Simulation summary

transition-state theory on r2SCAN+rVV10 gives the reaction Si-C + H2O → Si-OH + H-C of one molecule with one Si-C bond in amorphous SiOCN with 11% H (modelled as Si40O40N18C10H14) (at one 1.98 Å bond picked for a low transition state, with the attacked Si bonded to 3 O and 1 C, and the leaving C to 2 H and 2 Si at angles of 101°, 102° and 140° to the bond) (remark: not checked against measurements; the glass is a bond-switching model; no tunnelling or back reaction) a base-10 logarithm of the ZPE-inclusive rate prefactor in s⁻¹ at 900 °C of 14.1.
transition-state theory on r2SCAN+rVV10 predicts that the reaction Si-C + CH3OH → Si-OCH3 + H-C of one molecule with one Si-C bond in amorphous Si₃₆N₂₂C₂₈H₅₄ (SiCN:H, [H] = 39 at.%) (at one 1.96 Å bond picked for a low transition state, with the attacked Si bonded to 1 N and 3 C, and the leaving C to 1 H and 3 Si at angles of 102°, 111° and 121° to the bond) (remark: not checked against measurements; the glass is a bond-switching model; no tunnelling or back reaction) has a base-10 logarithm of the ZPE-inclusive rate prefactor in s⁻¹ at 900 °C of 11.8.
transition-state theory on r2SCAN+rVV10 gives the reaction Si-CH3 + CH3OH → Si-OCH3 + CH4 of one molecule with one Si-CH3 bond in organosilicate glass (SiCOH) with two methyl groups to three Si (modelled as Si27C18O45H54) (at one 1.83 Å bond picked as typical, with the attacked Si bonded to 3 O and 1 C, and the leaving C to 3 H and 1 Si at angles of 108°, 111° and 113° to the bond) (remark: not checked against measurements; the glass is a bond-switching model; no tunnelling or back reaction) a base-10 logarithm of the ZPE-inclusive rate prefactor in s⁻¹ at 900 °C of 12.6.
transition-state theory on r2SCAN+rVV10 predicts that the reaction Si-O + H2 → Si-H + H-O of one molecule with one Si-O bond in amorphous-phase Si₂N₂O (at one 1.6 Å bond picked as typical, with the attacked Si bonded to 3 O and 1 N, and the leaving O to 2 Si at an angle of 145° to the bond) (remark: not checked against measurements; a learned potential made the glass; other bonds change too; the attacked bond doesn't fully break; no tunnelling or back reaction) has a base-10 logarithm of the ZPE-inclusive rate prefactor in s⁻¹ at 25 °C of 11.0, a log10 of the rate constant in s⁻¹ from the pre-reaction complex at 400 °C of -11.3, a log10 of the reaction rate per bond in s⁻¹ at 400 °C, in equilibrium with the gas at 1 bar of -16.2, a base-10 logarithm of the ZPE-inclusive rate prefactor in s⁻¹ at 400 °C of 11.2, a log10 of the rate constant in s⁻¹ from the pre-reaction complex at 900 °C of -1.8 and a log10 of the reaction rate per bond in s⁻¹ at 900 °C, in equilibrium with the gas at 1 bar of -6.6.
transition-state theory on r2SCAN+rVV10 gives the reaction Si-O + H2O → Si-OH + H-O of one molecule with one Si-O bond in amorphous SiO2 of ordinary density, built by bond switching (at one 1.64 Å bond picked for a low product, with the attacked Si bonded to 4 O, and the leaving O to 2 Si at an angle of 143° to the bond) (remark: not checked against measurements; the glass is a bond-switching model; no tunnelling or back reaction) a base-10 logarithm of the ZPE-inclusive rate prefactor in s⁻¹ at 25 °C of 13.7, a log10 of the rate constant in s⁻¹ from the pre-reaction complex at 400 °C of 4.9, a log10 of the reaction rate per bond in s⁻¹ at 400 °C, in equilibrium with the gas at 1 bar of -0.4, a base-10 logarithm of the ZPE-inclusive rate prefactor in s⁻¹ at 400 °C of 12.6, a log10 of the rate constant in s⁻¹ from the pre-reaction complex at 900 °C of 7.9 and a log10 of the reaction rate per bond in s⁻¹ at 900 °C, in equilibrium with the gas at 1 bar of 1.9.
transition-state theory on r2SCAN+rVV10 predicts that the reaction B-N + H2O → B-OH + H-N of one molecule with one B-N bond in SiBCN (amorphous, 8 at% H, model formula Si₂₈B₂₄N₅₄C₈H₁₀) (at one 1.43 Å bond picked as typical, with the attacked B bonded to 3 N, and the leaving N to 3 B at angles of 111° and 123° to the bond) (remark: not checked against measurements; the glass is a bond-switching model; the attacked bond doesn't fully break; no tunnelling or back reaction) has a base-10 logarithm of the ZPE-inclusive rate prefactor in s⁻¹ at 25 °C of 13.0, a base-10 logarithm of the ZPE-inclusive rate prefactor in s⁻¹ at 400 °C of 12.0 and a base-10 logarithm of the ZPE-inclusive rate prefactor in s⁻¹ at 900 °C of 11.7.
transition-state theory on r2SCAN+rVV10 predicts that the reaction Si-O + H2 → Si-H + H-O of one molecule with one Si-O bond in phosphosilicate glass with one P to eight Si (modelled as Si32P4O74) (at one 1.63 Å bond picked for a low transition state, with the attacked Si bonded to 4 O, and the leaving O to 2 Si at an angle of 127° to the bond) (remark: not checked against measurements; the glass is a bond-switching model; no tunnelling or back reaction) has a base-10 logarithm of the ZPE-inclusive rate prefactor in s⁻¹ at 25 °C of 9.8, a log10 of the rate constant in s⁻¹ from the pre-reaction complex at 400 °C of -6.1, a log10 of the reaction rate per bond in s⁻¹ at 400 °C, in equilibrium with the gas at 1 bar of -8.8, a base-10 logarithm of the ZPE-inclusive rate prefactor in s⁻¹ at 400 °C of 9.8, a log10 of the rate constant in s⁻¹ from the pre-reaction complex at 900 °C of 0.5 and a log10 of the reaction rate per bond in s⁻¹ at 900 °C, in equilibrium with the gas at 1 bar of -2.2.
transition-state theory on r2SCAN+rVV10 predicts that the reaction Si-C + H2O → Si-OH + H-C of one molecule with one Si-C bond in hydrogenated a-SiC containing 42 atom % H (Si₄₀C₄₄H₆₀ supercell) (at one 1.9 Å bond picked as typical, with the attacked Si bonded to 4 C, and the leaving C to 2 H and 2 Si at angles of 106°, 108° and 109° to the bond) (remark: not checked against measurements; the glass is a bond-switching model; no tunnelling or back reaction) has a base-10 logarithm of the ZPE-inclusive rate prefactor in s⁻¹ at 900 °C of 12.6.
transition-state theory on r2SCAN+rVV10 gives the reaction Si-O + HF → Si-F + H-O of one molecule with one Si-O bond in Si₄₂C₁₀O₆₄ model of amorphous silicon oxycarbide containing 9 at.% carbon and no hydrogen (at one 1.7 Å bond picked for a low transition state, with the attacked Si bonded to 3 O and 1 C, and the leaving O to 2 Si at an angle of 125° to the bond) (remark: not checked against measurements; the glass is a bond-switching model; no tunnelling or back reaction) a base-10 logarithm of the ZPE-inclusive rate prefactor in s⁻¹ at 25 °C of 13.1, a log10 of the rate constant in s⁻¹ from the pre-reaction complex at 400 °C of 9.4, a log10 of the reaction rate per bond in s⁻¹ at 400 °C, in equilibrium with the gas at 1 bar of 6.0, a base-10 logarithm of the ZPE-inclusive rate prefactor in s⁻¹ at 400 °C of 12.3, a log10 of the rate constant in s⁻¹ from the pre-reaction complex at 900 °C of 10.4 and a log10 of the reaction rate per bond in s⁻¹ at 900 °C, in equilibrium with the gas at 1 bar of 5.9.
transition-state theory on r2SCAN+rVV10 gives the reaction Si-CH3 + HCl → Si-Cl + CH4 of one molecule with one Si-CH3 bond in low-k organosilicate glass (SiCOH) with a 1:1 CH3:Si ratio (Si₂₂C₂₂O₃₃H₆₆ supercell) (at one 1.84 Å bond picked for a low transition state, with the attacked Si bonded to 3 O and 1 C, and the leaving C to 3 H and 1 Si at angles of 111°, 111° and 112° to the bond) (remark: not checked against measurements; the glass is a bond-switching model; no tunnelling or back reaction) a base-10 logarithm of the ZPE-inclusive rate prefactor in s⁻¹ at 900 °C of 12.1.
transition-state theory on r2SCAN+rVV10 gives the reaction Hf-O + H2 → Hf-H + H-O of one molecule with one Hf-O bond in amorphous HfSiO4 (at one 2.1 Å bond picked for a low transition state, with the attacked Hf bonded to 5 O, and the leaving O to 3 Hf at angles of 97° and 108° to the bond) (remark: not checked against measurements; a learned potential made the glass; rough, as the saddle's unstable mode wasn't resolved; the attacked bond doesn't fully break; no tunnelling or back reaction) a base-10 logarithm of the ZPE-inclusive rate prefactor in s⁻¹ at 25 °C of 12.1, a base-10 logarithm of the ZPE-inclusive rate prefactor in s⁻¹ at 400 °C of 11.9 and a base-10 logarithm of the ZPE-inclusive rate prefactor in s⁻¹ at 900 °C of 11.7.
transition-state theory on r2SCAN+rVV10 gives the reaction Si-H + H2O → Si-OH + H2 of one molecule with one Si-H bond in amorphous SiN:H containing 20 at.% hydrogen (modeled as Si₄₄N₆₂H₂₆) (at one 1.47 Å bond picked as typical, with the attacked Si bonded to 1 H and 3 N, and the leaving H to 1 Si) (remark: not checked against measurements; the glass is a bond-switching model; no tunnelling or back reaction) a base-10 logarithm of the ZPE-inclusive rate prefactor in s⁻¹ at 25 °C of 14.9, a log10 of the rate constant in s⁻¹ from the pre-reaction complex at 400 °C of -3.4, a log10 of the reaction rate per bond in s⁻¹ at 400 °C, in equilibrium with the gas at 1 bar of -5.7, a base-10 logarithm of the ZPE-inclusive rate prefactor in s⁻¹ at 400 °C of 13.5, a log10 of the rate constant in s⁻¹ from the pre-reaction complex at 900 °C of 3.4 and a log10 of the reaction rate per bond in s⁻¹ at 900 °C, in equilibrium with the gas at 1 bar of -1.1.
transition-state theory on r2SCAN+rVV10 gives the reaction Si-O + HBr → Si-Br + H-O of one molecule with one Si-O bond in organosilicate glass (SiCOH) with CH2 as a quarter of its bridges (modelled as Si32C16O48H32) (at one 1.63 Å bond picked for a low transition state, with the attacked Si bonded to 3 O and 1 C, and the leaving O to 2 Si at an angle of 130° to the bond) (remark: not checked against measurements; the glass is a bond-switching model; rough, as the saddle's unstable mode wasn't resolved; the attacked bond doesn't fully break; no tunnelling or back reaction) a base-10 logarithm of the ZPE-inclusive rate prefactor in s⁻¹ at 25 °C of 10.8, a log10 of the rate constant in s⁻¹ from the pre-reaction complex at 400 °C of 3.4, a log10 of the reaction rate per bond in s⁻¹ at 400 °C, in equilibrium with the gas at 1 bar of -1.9, a base-10 logarithm of the ZPE-inclusive rate prefactor in s⁻¹ at 400 °C of 11.4, a log10 of the rate constant in s⁻¹ from the pre-reaction complex at 900 °C of 6.9 and a log10 of the reaction rate per bond in s⁻¹ at 900 °C, in equilibrium with the gas at 1 bar of 1.1.
transition-state theory on r2SCAN+rVV10 gives the reaction Hf-O + CH3OH → Hf-OCH3 + H-O of one molecule with one Hf-O bond in amorphous-phase HfO₂ (at one 2.2 Å bond picked as typical, with the attacked Hf bonded to 8 O, and the leaving O to 3 Hf at angles of 103° and 144° to the bond) (remark: not checked against measurements; a learned potential made the glass; other bonds change too; includes the molecule's move from another atom, where it may react more easily; the attacked bond doesn't fully break; no tunnelling or back reaction) a base-10 logarithm of the ZPE-inclusive rate prefactor in s⁻¹ at 25 °C of 14.7, a base-10 logarithm of the ZPE-inclusive rate prefactor in s⁻¹ at 400 °C of 14.1 and a base-10 logarithm of the ZPE-inclusive rate prefactor in s⁻¹ at 900 °C of 14.0.
transition-state theory on r2SCAN+rVV10 gives the reaction Hf-N + H2O → Hf-OH + H-N of one molecule with one Hf-N bond in amorphous-phase Hf₂Si₂O₅N₂ (at one 2.17 Å bond picked as typical, with the attacked Hf bonded to 3 N and 5 O, and the leaving N to 1 Si and 3 Hf at angles of 90°, 109° and 125° to the bond) (remark: not checked against measurements; a learned potential made the glass; other bonds change too; the attacked bond doesn't fully break; a higher saddle may lie on the way; no tunnelling or back reaction) a base-10 logarithm of the ZPE-inclusive rate prefactor in s⁻¹ at 25 °C of 14.5, a base-10 logarithm of the ZPE-inclusive rate prefactor in s⁻¹ at 400 °C of 13.8 and a base-10 logarithm of the ZPE-inclusive rate prefactor in s⁻¹ at 900 °C of 13.7.
transition-state theory on r2SCAN+rVV10 gives the reaction C=C + H2O → C(OH)-CH of one molecule with one C=C bond in a-C:H with a hydrogen content of 36 at.% (simulation cell C₉₆H₅₄) (at one 1.34 Å bond picked as typical, with the attacked C bonded to 1 H and 2 C, and the double bond's other C to 1 H and 2 C at angles of 119° and 121° to the bond) (remark: not checked against measurements; the glass is a bond-switching model; no tunnelling or back reaction) a base-10 logarithm of the ZPE-inclusive rate prefactor in s⁻¹ at 25 °C of 14.4, a log10 of the rate constant in s⁻¹ from the pre-reaction complex at 400 °C of -5.5, a log10 of the reaction rate per bond in s⁻¹ at 400 °C, in equilibrium with the gas at 1 bar of -13.8, a base-10 logarithm of the ZPE-inclusive rate prefactor in s⁻¹ at 400 °C of 13.4, a log10 of the rate constant in s⁻¹ from the pre-reaction complex at 900 °C of 2.2 and a log10 of the reaction rate per bond in s⁻¹ at 900 °C, in equilibrium with the gas at 1 bar of -5.4.
transition-state theory on r2SCAN+rVV10 predicts that the reaction Ge-O + H2 → Ge-H + H-O of one molecule with one Ge-O bond in amorphous-phase GeO₂ (at one 1.77 Å bond picked for a low transition state and for a low product, with the attacked Ge bonded to 4 O, and the leaving O to 2 Ge at an angle of 114° to the bond) (remark: not checked against measurements; a learned potential made the glass; reducing the cations instead may be far more favourable; no tunnelling or back reaction) has a base-10 logarithm of the ZPE-inclusive rate prefactor in s⁻¹ at 25 °C of 12.9, a log10 of the rate constant in s⁻¹ from the pre-reaction complex at 400 °C of 3.8, a log10 of the reaction rate per bond in s⁻¹ at 400 °C, in equilibrium with the gas at 1 bar of -3.8, a base-10 logarithm of the ZPE-inclusive rate prefactor in s⁻¹ at 400 °C of 12.5, a log10 of the rate constant in s⁻¹ from the pre-reaction complex at 900 °C of 7.3 and a log10 of the reaction rate per bond in s⁻¹ at 900 °C, in equilibrium with the gas at 1 bar of 0.7.
transition-state theory on r2SCAN+rVV10 gives the reaction P-O + H2O → P-OH + H-O of one molecule with one P-O bond in borophosphosilicate glass with a 3:2:14 molar ratio of boron to phosphorus to silicon (model composition Si₂₈B₆P₄O₇₅) (at one 1.56 Å bond picked as typical, with the attacked P bonded to 4 O, and the leaving O to 1 P and 1 Si at an angle of 151° to the bond) (remark: not checked against measurements; the glass is a bond-switching model; other bonds change too; the highest of 2 saddles; the H passes by way of another atom; includes the molecule's move from another atom, where it may react more easily; a higher saddle may lie on the way; no tunnelling or back reaction) a base-10 logarithm of the ZPE-inclusive rate prefactor in s⁻¹ at 25 °C of 15.0, a log10 of the rate constant in s⁻¹ from the pre-reaction complex at 400 °C of -2.1, a base-10 logarithm of the ZPE-inclusive rate prefactor in s⁻¹ at 400 °C of 14.1, a log10 of the rate constant in s⁻¹ from the pre-reaction complex at 900 °C of 4.6 and a base-10 logarithm of the ZPE-inclusive rate prefactor in s⁻¹ at 900 °C of 13.9.
transition-state theory on r2SCAN+rVV10 gives the reaction Si-O + NH3 → Si-NH2 + H-O of one molecule with one Si-O bond in organosilica glass (SiCOH) with Si:CH3 = 3:1 (model composition Si₃₀C₁₀O₅₅H₃₀) (at one 1.6 Å bond picked as typical, with the attacked Si bonded to 4 O, and the leaving O to 2 Si at an angle of 153° to the bond) (remark: not checked against measurements; the glass is a bond-switching model; rough, as the saddle's unstable mode wasn't resolved; no tunnelling or back reaction) a base-10 logarithm of the ZPE-inclusive rate prefactor in s⁻¹ at 25 °C of 13.5, a log10 of the rate constant in s⁻¹ from the pre-reaction complex at 400 °C of 9.0, a log10 of the reaction rate per bond in s⁻¹ at 400 °C, in equilibrium with the gas at 1 bar of -9.2, a base-10 logarithm of the ZPE-inclusive rate prefactor in s⁻¹ at 400 °C of 13.2, a log10 of the rate constant in s⁻¹ from the pre-reaction complex at 900 °C of 10.7 and a log10 of the reaction rate per bond in s⁻¹ at 900 °C, in equilibrium with the gas at 1 bar of -3.2.
transition-state theory on r2SCAN+rVV10 predicts that the reaction Si-O + H2 → Si-H + H-O of one molecule with one Si-O bond in fluorosilicate glass (SiOF) with 7% F (modelled as Si36F8O68) (at one 1.62 Å bond picked as typical, with the attacked Si bonded to 4 O, and the leaving O to 2 Si at an angle of 142° to the bond) (remark: not checked against measurements; the glass is a bond-switching model; no tunnelling or back reaction) has a base-10 logarithm of the ZPE-inclusive rate prefactor in s⁻¹ at 900 °C of 8.5.
transition-state theory on r2SCAN+rVV10 predicts that the reaction Si-OH + NH3 → Si-NH2 + H2O of one molecule with one Si-OH bond in amorphous SiO2 with one OH group to six Si (modelled as Si36O75H6) (at one 1.61 Å bond picked as typical, with the attacked Si bonded to 4 O, and the leaving O to 1 H and 1 Si at an angle of 125° to the bond) (remark: not checked against measurements; the glass is a bond-switching model; no tunnelling or back reaction) has a base-10 logarithm of the ZPE-inclusive rate prefactor in s⁻¹ at 900 °C of 14.0.